Computed values

Tl2TeS8 (space group P-1) by r²SCAN + spin-orbit coupling => hole-band spin splitting 0.00 meV, α (VB spin splitting) 0.00 eV Å, spin splitting Δ_CB 0.00 meV, spin-splitting coefficient α_CB 0.00 eV Å
Fr2VSeS2 (space group C2/m) by r²SCAN + spin-orbit coupling => hole-band spin splitting 0.00 meV, α (VB spin splitting) 0.00 eV Å, spin splitting Δ_CB 0.00 meV, spin-splitting coefficient α_CB 0.00 eV Å
C19H38O7 (space group P1) by r²SCAN + spin-orbit coupling => hole-band spin splitting 0.00 meV, spin splitting Δ_CB 0.00 meV
PbCrO4 (space group Pnma) by r²SCAN + spin-orbit coupling => hole-band spin splitting 0.00 meV, α (VB spin splitting) 0.00 eV Å, spin splitting Δ_CB 0.00 meV, spin-splitting coefficient α_CB 0.00 eV Å
BaZnCr2O8 (space group R-3) by r²SCAN + spin-orbit coupling => hole-band spin splitting 0.00 meV, α (VB spin splitting) 0.00 eV Å, spin splitting Δ_CB 0.00 meV, spin-splitting coefficient α_CB 0.00 eV Å
CaZnSi2N4 (space group I-4) by r²SCAN + spin-orbit coupling => hole-band spin splitting 0.00 meV, spin splitting Δ_CB 0.00 meV
FrLa(CO3)2 (space group C2/c) by r²SCAN + spin-orbit coupling => hole-band spin splitting 0.00 meV, α (VB spin splitting) 0.00 eV Å, spin splitting Δ_CB 0.00 meV, spin-splitting coefficient α_CB 0.00 eV Å
PbHg3F8 (space group Pm-3m) by r²SCAN + spin-orbit coupling => hole-band spin splitting 0.00 meV, α (VB spin splitting) 0.00 eV Å, spin splitting Δ_CB 0.00 meV, spin-splitting coefficient α_CB 0.00 eV Å